Calculated properties

## Ta(110) (clean surface), reacted C2H4 (split into C2H2 (on Ta) and 2 × H (on Ta)), at a coverage of 0.81/nm²
r2SCAN on r2SCAN+rVV10 geometries results
remark: other products may be lower
work function with the adsorbate present: 4.55 eV

## α-Al2O3 [R-3c], Ge on Al's site next to Zn on Al's site, charge +1, spin 1/2, about C1 symmetry, nucleus: O with 3 Al at 1.87 to 1.94 Å and 1 Zn at 2.08 Å, 2.58 Å from the atom with the most spin
hybrid DFT (HSE06) results
¹⁷O HFC principal value A_ii (lowest in magnitude): 6.87 MHz
¹⁷O principal hyperfine coupling constant (middle by magnitude): 6.93 MHz
principal component of A(¹⁷O) with the largest absolute value: -99.8 MHz
core spin-polarisation contribution to A_iso(¹⁷O): 29.7 MHz

## crystalline LaCl₃ [P63/m], etch reaction LaCl3(s) + 3 Htfac(g) → La(tfac)3(g) + 3 HCl(g) (tfac = trifluoroacetylacetonate)
RPBE//r2SCAN+rVV10 results
remark: only r2SCAN+rVV10 has a lab check's verdict
energy of the overall reaction per atom removed: 0.97 eV

## amorphous phase of In-Ga-Zn-O with 1:3:6 cation stoichiometry, O atom (bonded to 2 Ga and 1 Zn; 3.04 Å from the defect) at an O vacancy (charge 0; the missing O was bonded to 1 Ga and 3 Zn; nearest metals Ga at 1.6 Å, Zn at 1.6 Å, Zn at 2.1 Å, Zn at 2.4 Å and Ga at 3.4 Å)
DFT (r2SCAN) results
remark: not checked against measurements; a learned potential made the glass; with the core hole its sign may differ
O 1s binding energy shift in the initial-state approximation, relative to the O mean in the pristine film: 0.21 eV
ΔE_B(O 1s, initial state) with respect to the same site in the defect-free cell: -0.24 eV

## first transition state in the aqueous cleavage of the Si-Sb bond of Si(OH)3-SbH2 (a cluster model of antimony-doped silicon) by HF2⁻, 3 further explicit waters, etchant at 1 mol/L, associative path; at this point: Si-F forms
ωB97M-V/SMD//B3LYP-D4 results
Si-Sb WBO (bond to leaving group): 0.89
net atomic charge of the silicon centre from intrinsic atomic orbitals: 1.54 e
partial charge on the leaving antimony from intrinsic atomic orbital analysis: 0.09 e
Si-F Wiberg bond order (forming bond): 0.18

## amorphous In-Zn-O with In:Zn = 1:2, Zn atom (bonded to 4 O; to 5 O without the defect; 3.26 Å from the defect) at interstitial H (charge +1; as a hydroxyl; nearest metals Zn at 2.3 Å, Zn at 2.5 Å, Zn at 2.5 Å, In at 2.6 Å and Zn at 2.7 Å)
LAK on r2SCAN geometries results
remark: such values missed their lab check; a learned potential made the glass
⁶⁷Zn quadrupolar coupling constant C_Q: 22.7 MHz

## gaseous Mn(iPr-amd)2⁻, anion of: bis(N,N'-diisopropylacetamidinato)manganese
ωB97M-V//ωB97X-D3(BJ) results
remark: the ion is at best metastable
spin multiplicity of the ground state: 7

## amorphous In-Ga-O with In:Ga = 1:2, O atom (bonded to 1 In and 2 Ga; 3.11 Å from the defect) at interstitial H (charge +1; as a hydroxyl; nearest metals Ga at 2.5 Å, In at 2.9 Å, In at 2.9 Å, Ga at 3.0 Å and Ga at 3.2 Å)
HSE06 on r2SCAN geometries results
remark: such values missed their lab check; a learned potential made the glass; the structure isn't a minimum in HSE06
C_Q (e²qQ/h) of ¹⁷O: 4.13 MHz

## H-adsorbed Au(100) (θ = 23.8 H/nm², initially adsorbate-free surface), periodic surface cell, 1.34 nm² in area
r2SCAN+rVV10 results
remark: a rebuilt layer, which a real surface needn't reach
initial-state mean Bader charge of the surface gold atoms that go on to bond 1 added H: 0.03 e
average Bader charge on surface Au atoms with 1 added H, after surface modification: 0.01 e
initial mean bond distance to back-bonded Au neighbors, intact bonds, for surface Au that takes up 1 added H: 2.896 Å
final mean length of surviving Au–Au back bonds at surface Au coordinated by 1 added H: 2.927 Å

## amorphous phase of In-Ga-Zn-O with 2:1:1 cation stoichiometry, O atom (bonded to 1 In, 1 Ga and 1 Zn; to 1 In, 2 Ga and 1 Zn without the defect; 2.36 Å from the defect) at an O vacancy holding one H (charge -1; as H on metal; the missing O was bonded to 1 In and 2 Ga; nearest metals Ga at 1.9 Å, Ga at 2.0 Å, In at 2.3 Å, In at 3.0 Å and Zn at 3.5 Å)
DFT (r2SCAN) results
remark: not checked against measurements; a learned potential made the glass; it may ionize in a larger cell; metals trap two of the electrons, and in HSE06 such forms are almost never as stable as charge +1; without the cell's charged background, about 0.2 eV higher per unit of positive charge; with the core hole its sign may differ
O 1s binding energy shift in the initial-state approximation, relative to the O mean in the pristine film: 0.25 eV
ΔE_B(O 1s, initial state) with respect to the same site in the defect-free cell: 0.11 eV

## GaAs(110) surface carrying 13.3 adsorbed chlorine atoms per nm², with no adsorbates beforehand, periodic surface cell, 1.35 nm² in area
r2SCAN+rVV10 results
remark: a rebuilt layer, which a real surface needn't reach; this method missed its lab check on level shifts
shift of the vacuum level from the unmodified surface, relative to the potential deep in the slab: 1.46 eV

## GeSe₂ in the amorphous state, reaction Se-Se + CH3OH → Se-OCH3 + H-Se of one molecule with one Se-Se bond, at one 2.31 Å bond picked for a low product, with the attacked Se bonded to 1 Se and 1 Ge, and the leaving Se to 1 Se and 1 Ge at an angle of 108° to the bond, before the molecule comes
r2SCAN+rVV10 results
remark: a learned potential made the glass
Bader atomic charge Q of the attacked selenium centre: -0.20 e
Bader effective charge of the departing Se atom: -0.17 e

## hexagonal La₂O₃ [P3̄m1, trigonal], La-site Sr neighboring La-site Zr (Sr(La)–Zr(La)), charge 0, atom: Sr with 7 O at 2.42 to 2.97 Å, part of the defect
r2SCAN ΔSCF results
remark: such values missed their lab check, which had only other elements
Sr 3d XPS chemical shift vs. Sr on the La site (q = -1): 0.27 eV
initial-state component of the Sr 3d XPS chemical shift, referenced to strontium substituting for lanthanum in the -1 charge state: 0.25 eV
final-state screening term in ΔE_B(Sr 3d) relative to Sr_La(q = -1): 0.02 eV

## Si₄O₅N₂-covered Si(001), Si atom (bonded to 1 H at 1.67 Å and 4 Si at 2.34 to 2.47 Å; bonded to the added H; 6.5 Å into the Si from the interface) at interstitial H (charge -1; 7.4 Å into the Si from the interface) in a stack
HSE06 ΔSCF results
remark: atoms' shifts narrowly missed their lab check; one small model of the interface; the frozen core made Si's shifts 12% too large in test molecules
Si 2p core-level binding-energy shift ΔE_B from the average peak position inside the pristine silicon: -0.48 eV

## amorphous In-Ga-O with In:Ga = 2:1, O atom (bonded to 2 In and 1 Ga; 3.83 Å from the defect) at interstitial H (charge +1; as a hydroxyl; nearest metals Ga at 2.5 Å, In at 2.7 Å, In at 2.8 Å, Ga at 3.1 Å and In at 3.1 Å)
DFT (r2SCAN) results
remark: such values missed their lab check; a learned potential made the glass; includes a lasting rearrangement of the glass
C_Q (e²qQ/h) of ¹⁷O: 4.55 MHz
asymmetry parameter η of the electric field gradient tensor: 0.58

## 4H-SiC(11̄00)/SiO₂ interface structure, Si dangling bond (backed by three C) (charge -1; 0.2 Å into the 4H-SiC from the interface; nearest its centre are Si at 0.0 Å, C at 1.9 Å and C at 2.0 Å) in a stack
PBEsol on HSE06 geometries results
remark: atoms' shifts narrowly missed their lab check; one small model of the interface
defect-induced initial-state Si 2p core-level shift for one atom 0.0 Å from the defect center: -1.43 eV
defect-induced initial-state C 1s core-level shift for one atom 1.9 Å from the defect center: -0.89 eV
defect-induced chemical shift of the carbon 1s binding energy (initial state, one atom, lower-valued of 2 environments at 2.0 Å from the defect centre): -0.80 eV
defect-induced C 1s core-level binding energy shift (initial-state approximation, single atom at 2.0 Å from the defect centre, higher-valued of 2 groups there): -0.61 eV
defect-induced initial-state O 1s core-level shift for one atom 2.6 Å from the defect center: -0.81 eV
defect-induced initial-state Si 2p binding-energy shift averaged over 2 atoms 3.1 Å from the defect center (lower-valued of 2 site types at that distance): -0.60 eV

## Al₂O₃ on InGa₃Zn₂O₈ (both amorphous), O atom (bonded to 2 Ga at 1.79 to 1.93 Å and 1 In at 2.15 Å; 4.6 Å from the defect's centre; 4.6 Å into the amorphous InGa3Zn2O8 from the interface) at an O vacancy (charge 0; 6.5 Å into the amorphous InGa3Zn2O8 from the interface) in a stack
r2SCAN ΔSCF on HSE06 geometries results
remark: atoms' shifts narrowly missed their lab check; one small model of the interface; not converged with the cell's size
O 1s CLS vs. mean BE inside defect-free a-InGa₃Zn₂O₈: -0.57 eV

## cubic BN [F4̄3m, cubic], B-site Be neighboring B-site Si (Be(B)–Si(B)), charge 0, Cs symmetry, atom: the defect's Be, with 4 N as neighbours
DFT (r2SCAN) results
Einstein frequency along the stiffest axis (all other atoms fixed): 881 1/cm
Einstein wavenumber along the intermediate principal axis (all other atoms fixed): 831 1/cm
lowest principal Einstein frequency of the atom with the rest of the lattice held fixed: 810 1/cm

## oxidation of the Si–Si bond in the silicon cluster model Si(OH)₃-SiH(SiH₃)₂ by HO₂⁻ in aqueous solution, with 3 extra water molecules treated explicitly, 1 mol L⁻¹ etchant, oxidation via a multistep mechanism
PBE0-D3(BJ)/SMD//B3LYP-D4 results
remark: this method missed its lab check; the change with temperature is unreliable
log₁₀(k_TST/s⁻¹) per bond (80 °C, [etchant] = 1 M): 6.3

## O vacancy near the interface of SiO₂ deposited on the polar faces of Al₀.₂₅Ga₀.₇₅N, 3.0 Å into the amorphous SiO2 from interface 1, the metal face, (0001), of Al0.25Ga0.75N against SiO2, total charge 0, reaction: Si-Si + a free H atom → Si• + H-Si, or a bridge of H
DFT (r2SCAN) results
remark: one path at one site in one model; not checked against measurements
E_a (forward): 0.16 eV
reverse energy barrier: 0.84 eV
E_FS − E_IS: -0.69 eV

## near-interface P–H complex (P on the Si site) in Si₃N₄/Si(001), depth in Si = 9.3 Å, relative to interface 1
HISS results
remark: one site in one model; the passivant doesn't stay bonded at the defect; not checked against measurements
dissociation energy to release a free H atom with the Fermi level at the VBM of Si (positive if bound): 1.17 eV

## cubic RhAl [Pm3̄m, cubic], titanium atoms randomly occupying aluminum lattice sites, Al-site fraction 24%, overall site fraction 11.8/100
DFT-PBEsol results
calculated density: 8.30 g cm⁻³
volume change relative to the perfect crystal with the same number of lattice sites (uncertainty at least 0.5 percentage points): 2.9 %

## protolytic elimination of CH₄ from B(CH₃)₃ + HI to form BI(CH₃)₂ in the gas phase
transition-state theory with Eckart tunneling on ωB97M-V//ωB97X-D3(BJ) results
remark: this method missed its lab check on rates
log10 of the ratio of reaction rate to collision rate at 100 °C in the high-pressure limit: -14.9
log10 of the ratio of reaction rate to collision rate at 200 °C in the high-pressure limit: -12.6
log10 of the ratio of reaction rate to collision rate at 300 °C in the high-pressure limit: -11.1
log10 of the ratio of reaction rate to collision rate at 400 °C in the high-pressure limit: -10.0

## anatase TiO₂, Ti-site Fe (Fe(Ti)), net spin moment: 5 μB for charge -1, 4 μB for charge -2
DD-r2SCAN results
remark: such values missed their lab check
reorganisation energy λ for q = -1, starting at the q = -2 equilibrium geometry: 0.65 eV
electron–phonon coupling strength (Huang–Rhys factor) in charge state -1, from the geometry of charge state -2: 8.4
1D effective phonon energy ħΩ, charge -1, -1/-2 CCD: 68 meV
1D effective phonon energy ħΩ, charge -2, -1/-2 CCD: 57 meV

## Hf diffusion in the Ir bulk
DFT (r2SCAN) results
remark: this method missed its lab check
Q (formation + migration): 4.18 eV

## Bi monomer at a close-packed step on Mo(110)
transition-state theory on PBEsol with r2SCAN+rVV10's prefactor results
remark: the same calculation in r2SCAN+rVV10 missed its lab check on barriers
jump rate per path over the step edge to the lower terrace at 25 °C: 0.011 s⁻¹
jump rate per path over the step edge to the lower terrace at 100 °C: 7.2 s⁻¹
jump rate per path over the step edge to the lower terrace at 250 °C: 12000 s⁻¹
jump rate per path over the step edge to the lower terrace at 400 °C: 730000 s⁻¹

## low-cristobalite SiO₂(101) carrying 4.9 single (Q³) SiOH groups per 100 Å², reaction O-H* + SiCl4 + MeNH2 → O-SiCl3* + MeNH2·HCl (first ligand exchange), simulation box cross-sectional area: 1.63 nm2
RPBE//r2SCAN+rVV10 results
remark: not checked against measurements
coadsorption energy of both molecules in the pre-reaction state, negative when bound: -0.14 eV
reaction energy from separated reactants to separated products: -0.49 eV
reaction energy at the best site found, after byproduct desorption and relative to the separated reactants: -0.45 eV
ΔE_rxn from separated reactants to products still adsorbed on the surface: -1.01 eV
desorption energy of the gaseous byproduct: 0.52 eV

## amorphous InGaZnO₄ surface with 6.9 OH groups per square nanometer, reaction O-H* + GaMe3 → O-GaMe2* + CH4 (first ligand exchange), simulation box cross-sectional area: 1.16 nm2
r2SCAN+rVV10 results
remark: not checked against measurements; one patch of a glass that a learned potential made
reactant adsorption energy (negative if bound): -1.33 eV
reaction energy from separated reactants to separated products: -2.08 eV
ΔE_rxn from separated reactants to products still adsorbed on the surface: -2.36 eV
desorption energy of the gaseous byproduct: 0.29 eV

## polar o-phase (Pca21) Hf₀.₅Zr₀.₅O₂ (001) film with 6 layers of metal ions and vacuum on both sides, P ∥ c, Hf/Zr layer-ordered, 1×2 supercell, passivated by 2 OH⁻ on the +P face and 2 H⁺ on the −P face, 2 Dy_Hf + 1 V_O per 53 Å², dopants in the top cation layer of the −P face
r2SCAN+rVV10 results
remark: not checked against measurements; includes a lasting rearrangement of the host
incorporation energy per Dy dopant from C-type Dy₂O₃, with monoclinic HfO₂ as by-product: -0.401 eV per Dy

## MgSiO₃ in the amorphous state, reaction Mg-O + NH3 → Mg-NH2 + H-O of one molecule with one Mg-O bond, at the bond giving the lowest saddle point located
r2SCAN+rVV10 results
remark: barely checked against measurements; a learned potential made the glass; probably about 0.2 eV too low, to judge by coupled cluster on molecules; the search is unsure in glasses with a metal; the attacked bond doesn't fully break; includes the molecule's move from another atom, where it may react more easily
E_a (from the molecule's lowest state next to the bond): 1.20 eV

## monoclinic (P21/c) Hf0.25Zr0.75O2 with Al on 12.5% of the cation sites and compensating vacancies on 3.12% of the O sites, stress-free, one quasi-random Zr21Hf7Al4O62 cell
r2SCAN+rVV10 results
cell angle beta: 98.6 deg
V/N_cation: 33.68 Å³

## Sc/Cl co-substituted tetragonal ZrO₂ of space group P42/nmc, with Sc on 6.25% of cation sites and Cl on 3.12% of anion sites, zero external stress, random alloy modelled by one Zr₃₀Sc₂O₆₂Cl₂ SQS
DFT (LDA) results
remark: not checked against measurements; the tetragonal cell is distorted, and is tetragonal only on average
direction-averaged optical permittivity: 5.55